Calculated properties

Ag2SbSeS2 (Cmc2_1, #36)
functional: r²SCAN+rVV10
4d-projected electron count per Ag site in the occupied bands: 9.8
Ag 4d-band center vs. EF (occupied states): -3.43 eV
5s-projected electron count per Sb site in the occupied bands: 1.7
Sb 5s-band center vs. EF (occupied states): -9.76 eV
5p-projected electron count per Sb site in the occupied bands: 2.5
4p-projected electron count per Se site in the occupied bands: 4.6

ScFe6Ga6 (Immm, #71)
functional: r²SCAN
4p-projected electron count per Ga site in the occupied bands: 2.4
Ga 4p-band center vs. EF (occupied states): -3.58 eV

As4O5Cl2 (P2_1/c, #14)
functional: r²SCAN+rVV10
3p-projected electron count per Cl site in the occupied bands: 5.4
occupied Cl 3p band centre relative to the VBM: -2.15 eV

AlSCl (C2/m, #12)
functional: r²SCAN+rVV10
3p-projected electron count per Al site in the occupied bands: 1.5
3p-projected electron count per S site in the occupied bands: 4.7
occupied S 3p band centre relative to the VBM: -1.94 eV
3p-projected electron count per Cl site in the occupied bands: 5.4
occupied Cl 3p band centre relative to the VBM: -1.79 eV

MgNiIrSn (F-43m, #216)
functional: r²SCAN
3d-projected electron count per Ni site in the occupied bands: 9.1
Ni 3d-band center vs. EF (occupied states): -1.84 eV
5d-projected electron count per Ir site in the occupied bands: 8.5
Ir 5d-band center vs. EF (occupied states): -2.97 eV
5s-projected electron count per Sn site in the occupied bands: 1.4
Sn 5s-band center vs. EF (occupied states): -8.98 eV

Eu2CrO3 (Immm, #71)
functional: r²SCAN+U
5d-projected electron count per Eu site in the occupied bands: 1.1
Eu 5d-band center vs. EF (occupied states): -4.54 eV
4f-projected electron count per Eu site in the occupied bands: 6.8
Eu 4f-band center vs. EF (occupied states): -0.33 eV
3d-projected electron count per Cr site in the occupied bands: 4.4
Cr 3d-band center vs. EF (occupied states): -3.17 eV

NbMn2 (P6_3/mmc, #194)
functional: r²SCAN
4d-projected electron count per Nb site in the occupied bands: 4.4
Nb 4d-band center vs. EF (occupied states): -1.96 eV
3d-projected electron count per Mn site in the occupied bands: 5.7
Mn 3d-band center vs. EF (occupied states): -2.85 eV

AgTiF6 (P-1, #2)
functional: r²SCAN
4d-projected electron count per Ag site in the occupied bands: 9.2
occupied Ag 4d band centre relative to the VBM: -2.10 eV
3d-projected electron count per Ti site in the occupied bands: 1.7
occupied Ti 3d band centre relative to the VBM: -3.94 eV
2p-projected electron count per F site in the occupied bands: 5.5
occupied F 2p band centre relative to the VBM: -2.94 eV

Sc9Sn3N2 (P-3m1, #164)
functional: r²SCAN
2p-projected electron count per N site in the occupied bands: 4.2
N 2p-band center vs. EF (occupied states): -4.71 eV

C7H13Cl2N3O2 (P2_1, #4)
functional: r²SCAN+rVV10
2p-projected electron count per C site in the occupied bands: 2.6
occupied C 2p band centre relative to the VBM: -5.19 eV
1s-projected electron count per H site in the occupied bands: 0.6
occupied H 1s band centre relative to the VBM: -5.99 eV
2p-projected electron count per O site in the occupied bands: 4.4
occupied O 2p band centre relative to the VBM: -3.66 eV

C11H13ClF3N3O4S3 (Cc)
functional: r²SCAN+rVV10
2p-projected electron count per C site in the occupied bands: 2.7
occupied C 2p band centre relative to the VBM: -5.77 eV
1s-projected electron count per H site in the occupied bands: 0.6
occupied H 1s band centre relative to the VBM: -6.30 eV
2p-projected electron count per O site in the occupied bands: 4.8
occupied O 2p band centre relative to the VBM: -3.89 eV

La3Pd2PtIn3 (P-62m, #189)
functional: r²SCAN
5d-projected electron count per La site in the occupied bands: 2.1
La 5d-band center vs. EF (occupied states): -2.25 eV
4f-projected electron count per La site in the occupied bands: 0.2
La 4f-band center vs. EF (occupied states): -1.72 eV
4d-projected electron count per Pd site in the occupied bands: 9.2
Pd 4d-band center vs. EF (occupied states): -3.27 eV

HfNbGaC (P-3m1)
functional: r²SCAN
5d-projected electron count per Hf site in the occupied bands: 2.9
Hf 5d-band center vs. EF (occupied states): -2.87 eV
4d-projected electron count per Nb site in the occupied bands: 4.1
Nb 4d-band center vs. EF (occupied states): -3.08 eV
4s-projected electron count per Ga site in the occupied bands: 1.2
Ga 4s-band center vs. EF (occupied states): -6.14 eV

BaErAgS3 (C2/m, #12)
functional: r²SCAN
4d-projected electron count per Ag site in the occupied bands: 9.9
occupied Ag 4d band centre relative to the VBM: -3.33 eV
5p-projected electron count per Ba site in the occupied bands: 6.0
occupied Ba 5p band centre relative to the VBM: -12.56 eV
5d-projected electron count per Er site in the occupied bands: 1.8
3p-projected electron count per S site in the occupied bands: 5.0

LaY2Te3 (Immm)
functional: r²SCAN+rVV10
5p-projected electron count per Te site in the occupied bands: 4.4
Te 5p-band center vs. EF (occupied states): -4.41 eV

SbAsP2 (Cm)
functional: r²SCAN+rVV10
4p-projected electron count per As site in the occupied bands: 3.2
occupied As 4p band centre relative to the VBM: -3.86 eV
3p-projected electron count per P site in the occupied bands: 3.4
occupied P 3p band centre relative to the VBM: -4.21 eV

Ba3Bi2Te2S4 (R-3m, #166)
functional: r²SCAN+rVV10
5p-projected electron count per Ba site in the occupied bands: 6.0
occupied Ba 5p band centre relative to the VBM: -12.63 eV
6s-projected electron count per Bi site in the occupied bands: 2.0
occupied Bi 6s band centre relative to the VBM: -10.46 eV
6p-projected electron count per Bi site in the occupied bands: 2.5
5s-projected electron count per Te site in the occupied bands: 1.9

La6Ni2Al (Immm)
functional: r²SCAN
3p-projected electron count per Al site in the occupied bands: 2.1
Al 3p-band center vs. EF (occupied states): -1.47 eV

KLuCoO3 (Cmcm, #63)
functional: r²SCAN+U
3d-projected electron count per Co site in the occupied bands: 7.2
occupied Co 3d band centre relative to the VBM: -3.30 eV
2p-projected electron count per O site in the occupied bands: 5.1
occupied O 2p band centre relative to the VBM: -2.83 eV

IrPtGe2 (Pmn2_1, #31)
functional: r²SCAN
5d-projected electron count per Ir site in the occupied bands: 8.1
Ir 5d-band center vs. EF (occupied states): -3.19 eV
5d-projected electron count per Pt site in the occupied bands: 8.9
Pt 5d-band center vs. EF (occupied states): -4.32 eV
4s-projected electron count per Ge site in the occupied bands: 1.4
Ge 4s-band center vs. EF (occupied states): -9.51 eV

YPd5Si (P4/mmm, #123)
functional: r²SCAN
4d-projected electron count per Y site in the occupied bands: 2.0
Y 4d-band center vs. EF (occupied states): -2.90 eV
4d-projected electron count per Pd site in the occupied bands: 9.3
Pd 4d-band center vs. EF (occupied states): -3.18 eV
3p-projected electron count per Si site in the occupied bands: 2.7
Si 3p-band center vs. EF (occupied states): -4.28 eV

V12RhGa3 (Pmmm, #47)
functional: r²SCAN
4p-projected electron count per Ga site in the occupied bands: 2.7
Ga 4p-band center vs. EF (occupied states): -2.95 eV

CsTaPS6 (P2_1/c, #14)
functional: r²SCAN+rVV10
5p-projected electron count per Cs site in the occupied bands: 6.0
occupied Cs 5p band centre relative to the VBM: -7.68 eV
5d-projected electron count per Ta site in the occupied bands: 3.6
3p-projected electron count per P site in the occupied bands: 2.8
3p-projected electron count per S site in the occupied bands: 4.5
occupied S 3p band centre relative to the VBM: -2.53 eV

Y5RhAg4 (P4/mmm, #123)
functional: r²SCAN
4d-projected electron count per Y site in the occupied bands: 2.1
Y 4d-band center vs. EF (occupied states): -2.00 eV
4d-projected electron count per Rh site in the occupied bands: 8.4
Rh 4d-band center vs. EF (occupied states): -2.35 eV
4d-projected electron count per Ag site in the occupied bands: 9.7
Ag 4d-band center vs. EF (occupied states): -5.28 eV